MACE-MPA-0 (machine-learned potential) run on MoRh2Ga (space group I4/mmm, no. 139) finished: min. optical phonon freq. at Γ (imag. as negative) = 92.17 cm⁻¹
rVV10 run on C4H3N3 (space group Pc, no. 7), at 6 GPa finished: min. optical phonon freq. at Γ (imag. as negative) = 85.77 cm⁻¹
DFT-PBEsol run on BaSrPb (space group P4/nmm, no. 129) finished: min. optical phonon freq. at Γ (imag. as negative) = 33.19 cm⁻¹
PET-OMat-S+D3(BJ) (machine-learned potential) run on LuSeCl (space group Pmmn, no. 59) finished: min. optical phonon freq. at Γ (imag. as negative) = 51.98 cm⁻¹
MACE-MPA-0 (machine-learned potential) run on VMnCoGe (space group P4mm, no. 99) finished: min. optical phonon freq. at Γ (imag. as negative) = 136.2 cm⁻¹
DFT-PBEsol run on CaMn2O3 (space group Cmmm, no. 65) finished: min. optical phonon freq. at Γ (imag. as negative) = 143.8 cm⁻¹
DFT-PBEsol run on Ag4Al5 (space group P-1, no. 2) finished: min. optical phonon freq. at Γ (imag. as negative) = 72.87 cm⁻¹
DFT-PBEsol run on RaPdCl6 (space group R-3m) finished: min. optical phonon freq. at Γ (imag. as negative) = -44.31 cm⁻¹
DFT-PBEsol run on MgZr2Pt4Zn (space group R-3m, no. 166) finished: min. optical phonon freq. at Γ (imag. as negative) = -29.47 cm⁻¹
MACE-MPA-0 (machine-learned potential) run on BiPb2TaO6 (space group I4/m, no. 87) finished: min. optical phonon freq. at Γ (imag. as negative) = -120.7 cm⁻¹
PET-OMAD-S (machine-learned potential) run on Mg3Al2S6 (space group R3, no. 146) finished: min. optical phonon freq. at Γ (imag. as negative) = 77.88 cm⁻¹
SevenNet-0 (machine-learned potential) run on PbHg4Se2Te3 (space group C2/m) finished: min. optical phonon freq. at Γ (imag. as negative) = -61.93 cm⁻¹
PET-OMat-S (machine-learned potential) run on MgBiSeS (space group R3m, no. 160) finished: min. optical phonon freq. at Γ (imag. as negative) = 23.15 cm⁻¹
HSE06+D3(BJ) run on C30H10F6N2O4S2 (space group P21/c, no. 14), at 2 GPa finished: min. optical phonon freq. at Γ (imag. as negative) = 41.03 cm⁻¹
PET-OMat-S (machine-learned potential) run on CdCoAl4O8 (space group F-43m, no. 216) finished: min. optical phonon freq. at Γ (imag. as negative) = 154.0 cm⁻¹
DFT (r2SCAN) run on Lu3NbO7 (space group Pnma) finished: min. optical phonon freq. at Γ (imag. as negative) = 37.26 cm⁻¹, mean electronic dielectric constant ε_∞ = 4.517, polarization-averaged long-wavelength refractive index = 2.125
PET-OMat-S (machine-learned potential) run on NaFe2Sb2 (space group I4/mmm) finished: min. optical phonon freq. at Γ (imag. as negative) = 68.82 cm⁻¹
PET-MAD-S 1.6 (machine-learned potential) run on CaSr2RhO5 (space group Immm, no. 71) finished: min. optical phonon freq. at Γ (imag. as negative) = -124.3 cm⁻¹
PBE0 run on SrGaSiH (space group P3m1, no. 156) finished: min. optical phonon freq. at Γ (imag. as negative) = 126.7 cm⁻¹
DFT (r2SCAN) run on cubic perovskite CsCdCl3 finished: min. optical phonon freq. at Γ (imag. as negative) = 53.32 cm⁻¹
PET-OMat-S (machine-learned potential) run on Mo3MnSn2C2 (space group P3m1, no. 156) finished: min. optical phonon freq. at Γ (imag. as negative) = 47.16 cm⁻¹
PET-OMat-S (machine-learned potential) run on SrNiPdSn2 (space group P4/nmm, no. 129) finished: min. optical phonon freq. at Γ (imag. as negative) = -41.28 cm⁻¹
SevenNet-0 (machine-learned potential) run on Mn5Ta (space group P-62m, no. 189) finished: min. optical phonon freq. at Γ (imag. as negative) = 100.2 cm⁻¹
PET-MAD-S 1.6 (machine-learned potential) run on Ta5W2 (space group R-3m, no. 166) finished: min. optical phonon freq. at Γ (imag. as negative) = 86.40 cm⁻¹